1. Nb$_{2}$CoNi [Pmmm]: DFT (r2SCAN) (remark: doubtful: it includes the strain energy of another functional's geometry) formation energy -0.01 eV per atom
2. SbFeNi2O6 [R3]: DFT (PBE) formation energy -0.98 eV per atom
3. TiZrN$_{2}$ [P$\bar{6}$m2]: LAK formation energy -1.69 eV per atom
4. YSc2In3N6 [P3m1]: PET-OMAD-S (machine-learned potential) formation energy -0.90 eV per atom
5. SrNb$_{3}$S$_{6}$ [R3m]: DFT (r2SCAN) (remark: doubtful: it includes the strain energy of another functional's geometry) formation energy -1.15 eV per atom
6. Hf2SeTe3 [P3m1]: r2SCAN+rVV10 (remark: doubtful: it includes the strain energy of another functional's geometry) formation energy -0.94 eV per atom
7. BaCa2F6 [P-3m1]: DFT (PBEsol) formation energy -3.89 eV per atom
8. BiSbSe$_{3}$ [R3m]: MACE-MPA-0 (machine-learned potential) (remark: doubtful: it relaxed to a cell whose proportions differ from the given one's by over 8%) formation energy 0.08 eV per atom
9. Hf$_{2}$ZrMoC$_{4}$ [C2/m]: PET-OMat-S (machine-learned potential) formation energy -0.73 eV per atom
10. ThC$_{12}$ [Fm$\bar{3}$m]: DFT (PBEsol) formation energy 1.77 eV per atom
11. LaCu2 [P6/mmm]: DFT (PBEsol) formation energy -0.17 eV per atom
12. MnCoNi [P3m1]: DFT (PBEsol) formation energy 0.13 eV per atom
13. LaTiGa$_{4}$ [P6/mmm]: DFT (r2SCAN) (remark: doubtful: it includes the strain energy of another functional's geometry) formation energy -0.50 eV per atom
14. CdZn$_{3}$O$_{4}$ [Cm]: SevenNet-l3i5 (machine-learned potential) formation energy -1.31 eV per atom
15. In$_{3}$PSb$_{2}$ [Cmmm]: MACE-MPA-0 (machine-learned potential) (remark: doubtful: the cell's symmetry or starting geometry may have kept it from a lower structure) formation energy 0.06 eV per atom
16. anatase-type ZrO$_{2}$: WC formation energy -3.62 eV per atom; vs measured: ZrO2 (monoclinic, P21/c): formation enthalpy -261.5 kcal/mol (298 K)